Computed values

Task: estimate the r2SCAN on r2SCAN+rVV10 geometries result for a freestanding (001)-oriented ZrO2 thin film 6 cation layers thick, cut from the ferroelectric orthorhombic Pca2_1 phase (polar axis: c, substitution: O → 2 Cl, substitutions per face per cell: 1, cell area: 27 Å², face labels: by as-cut polarization) (remark: not checked against measurements).
Answer: energy of the crystal that it was cut from relative to the bulk monoclinic (P21/c) phase 50.0 meV per cation

Task: estimate the HSE06 on r2SCAN geometries result for a Zn atom (neighbours O at 1.90, 1.95, 2.02 and 2.41 Å; nearest metal Zn at 2.74 Å; 3.15 Å from the defect) at an O vacancy holding one H (charge 0; as H on metal; the missing O was bonded to 4 Zn; nearest metals Zn at 1.5 Å, Zn at 2.3 Å, Zn at 2.9 Å, Zn at 3.1 Å and Zn at 3.2 Å) in non-crystalline In–Ga–Zn oxide with [In]:[Ga]:[Zn] = 1:1:4 (remark: not checked against measurements; a learned potential made the glass; it may ionize in a larger cell; the isotropic part lacks core polarization; this form is never the stable one in HSE06).
Answer: isotropic ⁶⁷Zn hyperfine coupling 37.8 MHz, principal ⁶⁷Zn hyperfine value (smallest in size) 33.7 MHz, principal ⁶⁷Zn hyperfine value (middle in size) 37.8 MHz and principal ⁶⁷Zn hyperfine value (largest in size) 42.0 MHz

Q: What does transition-state theory on HSE06-D3(BJ)//r2SCAN+rVV10 give for the reaction O-H* + SiH4 → O-SiH3* + H2 (first ligand exchange) on amorphous SiO2 with 4.1 OH groups per square nanometer (surface supercell of 1.45 nm²) (remark: r2SCAN+rVV10 missed its lab check on barriers; one patch of a glass that a learned potential made)?
A: The log10 of the rate of crossing the barrier in s⁻¹ (from the gas at 1 Torr, per free site, 100 °C) is -13.3, the log10 of the rate of crossing the barrier in s⁻¹ (from the gas at 1 Torr, per free site, 200 °C) is -10.1, the log10 of the rate of crossing the barrier in s⁻¹ (from the gas at 1 Torr, per free site, 300 °C) is -8.0, the log10 of the rate of crossing the barrier in s⁻¹ (from the gas at 1 Torr, per free site, 400 °C) is -6.5, the log10 of the rate constant of crossing the barrier in s⁻¹ (from the adsorbed state, 100 °C) is -9.0 and the log10 of the rate constant of crossing the barrier in s⁻¹ (from the adsorbed state, 200 °C) is -4.8.

Q: What does r2SCAN+rVV10 give for the band of the symmetric C-H stretch of CH3 bonded to N (6 modes per cell) at the reacting site after the step O-H* + Hf(NMe2)4 → O-Hf(NMe2)3* + HNMe2 on Ge(100)-(2×1):H,OH (one of each per dimer, OH at the same end of every dimer in a row) (simulation cell of 1.3 nm²) (remark: the product may have lower forms)?
A: The harmonic wavenumber (intensity-weighted mean) is 2931 cm-1, the anharmonic wavenumber (Morse estimate) is 2796 cm-1 and the harmonic wavenumber with D in place of H is 2103 cm-1.

Q: What does r2SCAN+rVV10 with PBEsol's Born charges and ε∞ give for perovskite-type BaSnO3 ((111) film at 0% biaxial strain, space group Pm-3m, pseudocubic axes a ≤ b ≤ c, single domain at 0 K and fixed strain) (remark: not checked against measurements)?
A: The permittivity between fields of ±1 MV/cm (normal to the film) is 18.4, the polarization induced by 1 MV/cm (normal to the film) is 1.54 μC/cm² and the energy density stored at 1 MV/cm (normal to the film) is 0.77 J/cm³.

Task: estimate the transition-state theory on rev-vdW-DF2//r2SCAN+rVV10 result for the reaction N-SiH2Cl* + N2H4 → N-SiH2(NHNH2)* + HCl (co-reactant's ligand exchange; following N-H* + SiH2Cl2 → N-SiH2Cl* + HCl; the grafted Si is bonded to one NH of the surface) on beta-Si3N4 (0001) surface, 6.0 NH2/nm² + 6.0 NH/nm² (surface supercell of 1.50 nm²) (remark: r2SCAN+rVV10 missed its lab check on barriers; the products lie above the transition state).
Answer: log10 of the rate constant of crossing the barrier in s⁻¹ (from the adsorbed state, 300 °C) 7.0 and log10 of the rate constant of crossing the barrier in s⁻¹ (from the adsorbed state, 400 °C) 7.6

Task: estimate the r2SCAN+rVV10 result for one CO2 molecule in hydrogenated amorphous silicon carbonitride (SiCN:H) with 39% H (modelled as Si36N22C28H54) (at one cell's bottleneck, centred 1.9 Å from the nearest atom of the undisturbed glass, closest contact C to H 2.02 Å, at the transition state) (remark: the glass is a bond-switching model; for the intact gas, which may also react with the glass).
Answer: harmonic wavenumber of the guest with the glass held still (highest mode) 2390 cm-1, harmonic wavenumber of the guest with the glass held still (2nd highest mode) 1340 cm-1, harmonic wavenumber of the guest with the glass held still (3rd highest mode) 620 cm-1, harmonic wavenumber of the guest with the glass held still (4th highest mode) 540 cm-1, harmonic wavenumber of the guest with the glass held still (5th highest mode) 210 cm-1 and harmonic wavenumber of the guest with the glass held still (6th highest mode) 180 cm-1

Task: estimate the HSE06 hybrid DFT result for the Σ3 (771)//(113) asymmetric [1-10] tilt grain boundary in cubic diamond Si (remark: from thin grains and few k-points, so it can be tenths of an eV off; the two grains' band edges are offset, which narrows the gap).
Answer: computed band gap 0.75 eV, highest occupied level relative to the bulk valence band maximum 0.25 eV and lowest empty level relative to the bulk conduction band minimum -0.08 eV

Q: What does r2SCAN-D4/SMD//B3LYP-D4 give for Si–Si bond rupture in aqueous medium with HF2⁻ as the etching species (silicon represented by the cluster Si(OH)3–SiH3) (extra explicit waters: 2, etchant: 1 M, mechanism: associative) (remark: this method missed its lab check; the change with temperature is unreliable)?
A: The log10 of the Eyring rate per bond in s⁻¹ (80 °C, 1 mol/L of etchant) is 3.8.

Q: What does r2SCAN+rVV10 give for Hf(OtBu)4 adsorbed on hydroxylated monoclinic HfO2(-111), with 2.3 terminal OH and 2.3 bridging OH per nm² (coverage 0.57 per nm², intact) (remark: not checked against measurements)?
A: The adsorption energy (negative if bound) is -3.16 eV.

Task: estimate the transition-state theory on optB88-vdW//r2SCAN+rVV10 result for 1-hexyne adsorbed on bare ruthenium(0001) (cell footprint 1.01 nm², gas pressure set to 10 Pa) (remark: not checked against measurements).
Answer: log10 of the equilibrium fractional coverage by the intact molecule, ignoring reactions (250 °C) 0.0

Task: estimate the r2SCAN meta-GGA result for F-doped amorphous In-Ga-O (one F_O, In:Ga = 1:5) (charge -1, as a fluoride ion, with two electrons trapped near it, with F bonded to Ga at 1.85 Å, Ga at 2.03 Å) (remark: a learned potential made the glass).
Answer: highest harmonic wavenumber of the defect's atoms, with the host held 458 cm-1 and Bader charge of that F -0.79 e